DFT results

With r²SCAN+rVV10, we obtain for initially bare Al(111), after adsorbing 4.8 Br per nm² (0.83 nm² cell) (remark: a rebuilt layer, which a real surface needn't reach; from a provisional projection) a mean ICOHP of the intact back bonds to Al before the modification (lifted surface Al bonded to 3 Br of the added atoms) of -2.21 eV and a mean ICOHP of the intact back bonds to Al after the modification (lifted surface Al bonded to 3 Br of the added atoms) of -3.94 eV. With r²SCAN+rVV10, we obtain for rearranged OH-terminated amorphous Al₂O₃ after adsorption of 1.8 HCl/nm² (surface unit cell of 1.11 nm²) (remark: a rebuilt layer, which a real surface needn't reach; from a provisional projection; one patch of a glass that a learned potential made) a mean ICOHP of the intact back bonds to Al before the modification (surface O bonded to 1 H of the added atoms) of -4.99 eV and a mean ICOHP of the intact back bonds to Al after the modification (surface O bonded to 1 H of the added atoms) of -5.17 eV. With r²SCAN+rVV10, we obtain for initially bare AlN(10-10), after adsorbing 1.1 HCl per nm² (0.93 nm² cell) (remark: from a provisional projection) a mean ICOHP of the intact back bonds to Al before the modification (surface N bonded to 1 H of the added atoms) of -6.81 eV and a mean ICOHP of the intact back bonds to Al after the modification (surface N bonded to 1 H of the added atoms) of -5.45 eV.